DFT results

formula, space group, method, "volume, as a learned potential alone relaxes it [Å³ per atom]", "formation energy, as a learned potential alone relaxes it [eV per atom]", "energy above rivals, as a learned potential alone relaxes it [meV per atom]"
MnNb₂O₆, "C2/m, #12", "a learned potential, which relaxed it where DFT didn't", 12.58, -2.722, -11
B₂Bi₂HfZr, "P3̄m1, #164", "the learned potential PET-MAD, at its own relaxed structure and not DFT's", 19.55, -0.641, 78